First-principles data

Task: estimate the rev-vdW-DF2 result for SiCl₂I adsorbed on CsCl-type RuSi(110) with Ru/Si termination.
Answer: shortest Si–Ru bond length between adsorbate and surface 2.35 Å, shortest I–Ru bond length between adsorbate and surface 2.78 Å, Cl-Si bond length of the adsorbed species 2.09 Å and Si-I bond length of the adsorbed species 2.66 Å

Q: What does rev-vdW-DF2 give for SiCl₄/Ru(101̄0), clean surface (adsorbed without dissociation, 1.09/nm²) (remark: at best metastable, as a reacted form is lower in r2SCAN+rVV10)?
A: The shortest bond from adsorbate Si to surface Ru is 2.35 Å.

Task: estimate the vdW-DF2 result for Si₂H₆ adsorbed on the clean RuAl(110) surface (coverage 1.00 per nm², reacted: split into 2 × SiH (on Ru) and 4 × H (on Ru), 4 Si-H and 1 Si-Si bonds opened).
Answer: shortest bond from adsorbate Si to surface Ru 2.31 Å